Simulation summary

ωB97M-V//ωB97X-D3(BJ) run on gaseous Sn(tBu), name: (tert-butyl)tin finished: Sn 5p component of the MO hosting the attached electron after geometry relaxation of the anion = 98 %, root-mean-square radius of the excess electron's orbital at the optimized anion geometry = 2.2 angstrom
rev-vdW-DF2 run on elementary step CN* -> C* + N* on the Mo(111) surface finished: length of the breaking C-N bond in the transition state = 1.98 angstrom, ν‡ (magnitude of the imaginary frequency, fixed slab) = 291 cm-1, net Bader charge of the adsorbate at the transition state = -2.08 e, zero-point energy correction to the forward activation energy = -0.05 eV